Computed values

CaSi(BO3)2 [R-3], O vacancy | r2SCAN with HSE06 band edges | (2+/0) level relative to the valence band maximum 4.18 eV | (2+/0) level's depth below the conduction band minimum 3.67 eV | (0/-) level relative to the valence band maximum 6.47 eV | (0/-) level's depth below the conduction band minimum 1.38 eV | (-/2-) level relative to the valence band maximum 7.35 eV | (-/2-) level's depth below the conduction band minimum 0.50 eV
BaS4SnZn [#43], Zn-site vacancy, on the 16b lattice site at 0.07, 0.13, 0.21 | DD-RSH-CAM | (0/2-) level relative to the valence band maximum 1.98 eV | (0/2-) level's depth below the conduction band minimum 2.19 eV
alpha-quartz silicon dioxide, As-on-Si substitution adjacent to the O self-interstitial | HSE06 (remark: the host may rearrange around As_Si–O_i(-3); As_Si–O_i(-3) may not be converged) | (-/3-) level relative to the valence band maximum 6.69 eV | (-/3-) level's depth below the conduction band minimum 1.09 eV
As14Ba3 [#14], Si-on-As substitution, 4e site (0.34, 0.72, 0.72) | DD-RSH-CAM | (+/-) level relative to the valence band maximum 0.63 eV | (+/-) level's depth below the conduction band minimum 1.19 eV